DFT results

| compound | symmetry | functional | result |
|---|---|---|---|
| UNi₂B₂C | No. 139 | DFT-r2SCAN | unscreened plasma frequency 2.56 eV; RMS Fermi velocity 1.78 ×10⁵ m/s; product of resistivity and mean free path 15.1 ×10⁻¹⁶ Ω m²; plasma frequency along the direction where it is lowest 2.50 eV; largest intraband plasma frequency 2.67 eV; product of bulk resistivity and mean free path (ρ0λ) along the optimal axis 14.9 ×10⁻¹⁶ Ω m² |
| Cu₂MgAlS₄ | No. 121 | DFT-r2SCAN | unscreened plasma frequency 1.83 eV; RMS Fermi velocity 2.33 ×10⁵ m/s; product of resistivity and mean free path 37.6 ×10⁻¹⁶ Ω m²; plasma frequency along the direction where it is lowest 1.11 eV; largest intraband plasma frequency 2.10 eV; product of bulk resistivity and mean free path (ρ0λ) along the optimal axis 29.1 ×10⁻¹⁶ Ω m² |
| Au5Si | P1 | DFT-r2SCAN | unscreened plasma frequency 4.59 eV; RMS Fermi velocity 8.04 ×10⁵ m/s; product of resistivity and mean free path 20.2 ×10⁻¹⁶ Ω m²; plasma frequency along the direction where it is lowest 3.91 eV; largest intraband plasma frequency 5.13 eV; product of bulk resistivity and mean free path (ρ0λ) along the optimal axis 17.1 ×10⁻¹⁶ Ω m² |
| Ba₂Rh₃InSn₄ | No. 115 | DFT-r2SCAN | unscreened plasma frequency 3.72 eV; RMS Fermi velocity 4.34 ×10⁵ m/s; product of resistivity and mean free path 16.6 ×10⁻¹⁶ Ω m²; plasma frequency along the direction where it is lowest 2.31 eV; largest intraband plasma frequency 4.25 eV; product of bulk resistivity and mean free path (ρ0λ) along the optimal axis 12.9 ×10⁻¹⁶ Ω m² |
| Ni5RhZn4 | P4/mmm | DFT-r2SCAN | unscreened plasma frequency 5.48 eV; RMS Fermi velocity 5.68 ×10⁵ m/s; product of resistivity and mean free path 10.2 ×10⁻¹⁶ Ω m²; plasma frequency along the direction where it is lowest 5.41 eV; largest intraband plasma frequency 5.61 eV; product of bulk resistivity and mean free path (ρ0λ) along the optimal axis 9.72 ×10⁻¹⁶ Ω m² |
| Ca₃Sn₂N₂ | No. 11 | DFT-r2SCAN | unscreened plasma frequency 3.10 eV; RMS Fermi velocity 6.93 ×10⁵ m/s; product of resistivity and mean free path 38.2 ×10⁻¹⁶ Ω m²; plasma frequency along the direction where it is lowest 0.43 eV; largest intraband plasma frequency 5.29 eV; product of bulk resistivity and mean free path (ρ0λ) along the optimal axis 13.2 ×10⁻¹⁶ Ω m² |
| V₄Mn₃Co | No. 47 | DFT-r2SCAN | unscreened plasma frequency 3.53 eV; RMS Fermi velocity 3.38 ×10⁵ m/s; product of resistivity and mean free path 15.0 ×10⁻¹⁶ Ω m²; plasma frequency along the direction where it is lowest 3.19 eV; largest intraband plasma frequency 4.01 eV; product of bulk resistivity and mean free path (ρ0λ) along the optimal axis 11.8 ×10⁻¹⁶ Ω m² |
| Ba2BiTeO6 | Fm-3m | DFT-r2SCAN | unscreened plasma frequency 3.21 eV; RMS Fermi velocity 6.16 ×10⁵ m/s; product of resistivity and mean free path 30.3 ×10⁻¹⁶ Ω m² |
| Mg₅TiRh₆ | No. 65 | DFT-r2SCAN | unscreened plasma frequency 5.44 eV; RMS Fermi velocity 6.36 ×10⁵ m/s; product of resistivity and mean free path 11.0 ×10⁻¹⁶ Ω m²; plasma frequency along the direction where it is lowest 5.23 eV; largest intraband plasma frequency 5.72 eV; product of bulk resistivity and mean free path (ρ0λ) along the optimal axis 10.1 ×10⁻¹⁶ Ω m² |
| NdOs₄B₄ | No. 86 | DFT-r2SCAN | unscreened plasma frequency 2.04 eV; RMS Fermi velocity 1.64 ×10⁵ m/s; product of resistivity and mean free path 21.1 ×10⁻¹⁶ Ω m²; plasma frequency along the direction where it is lowest 2.01 eV; largest intraband plasma frequency 2.10 eV; product of bulk resistivity and mean free path (ρ0λ) along the optimal axis 19.5 ×10⁻¹⁶ Ω m² |
| Ba₃In₄Bi₂ | No. 12 | r2SCAN+rVV10 | unscreened plasma frequency 1.29 eV; RMS Fermi velocity 3.47 ×10⁵ m/s; product of resistivity and mean free path 111 ×10⁻¹⁶ Ω m²; plasma frequency along the direction where it is lowest 0.95 eV; largest intraband plasma frequency 1.63 eV; product of bulk resistivity and mean free path (ρ0λ) along the optimal axis 72.8 ×10⁻¹⁶ Ω m² |
| ScAg₂Au | No. 119 | DFT-r2SCAN | unscreened plasma frequency 4.86 eV; RMS Fermi velocity 6.11 ×10⁵ m/s; product of resistivity and mean free path 13.7 ×10⁻¹⁶ Ω m²; plasma frequency along the direction where it is lowest 3.93 eV; largest intraband plasma frequency 5.27 eV; product of bulk resistivity and mean free path (ρ0λ) along the optimal axis 12.0 ×10⁻¹⁶ Ω m² |
| Mn₂SiB₂ | No. 65 | DFT-r2SCAN | unscreened plasma frequency 2.59 eV; RMS Fermi velocity 3.80 ×10⁵ m/s; product of resistivity and mean free path 29.4 ×10⁻¹⁶ Ω m²; plasma frequency along the direction where it is lowest 2.53 eV; largest intraband plasma frequency 2.64 eV; product of bulk resistivity and mean free path (ρ0λ) along the optimal axis 27.7 ×10⁻¹⁶ Ω m² |
| Cr₂CoRh | No. 139 | DFT-r2SCAN | unscreened plasma frequency 4.22 eV; RMS Fermi velocity 3.22 ×10⁵ m/s; product of resistivity and mean free path 9.48 ×10⁻¹⁶ Ω m²; plasma frequency along the direction where it is lowest 3.87 eV; largest intraband plasma frequency 4.38 eV; product of bulk resistivity and mean free path (ρ0λ) along the optimal axis 8.76 ×10⁻¹⁶ Ω m² |
| Y3ScC2 | C2/m | r2SCAN+rVV10 | unscreened plasma frequency 2.03 eV; RMS Fermi velocity 2.90 ×10⁵ m/s; product of resistivity and mean free path 36.1 ×10⁻¹⁶ Ω m²; plasma frequency along the direction where it is lowest 1.27 eV; largest intraband plasma frequency 2.50 eV; product of bulk resistivity and mean free path (ρ0λ) along the optimal axis 24.2 ×10⁻¹⁶ Ω m² |
| Nb₂CoPt₅ | No. 38 | DFT-r2SCAN | unscreened plasma frequency 2.21 eV; RMS Fermi velocity 2.71 ×10⁵ m/s; product of resistivity and mean free path 30.6 ×10⁻¹⁶ Ω m²; plasma frequency along the direction where it is lowest 1.82 eV; largest intraband plasma frequency 2.68 eV; product of bulk resistivity and mean free path (ρ0λ) along the optimal axis 21.4 ×10⁻¹⁶ Ω m² |